DFT results

r2SCAN+rVV10 gives Tl2BaTe2 (#166) a net magnetic moment μ of 0.00 μB per atom.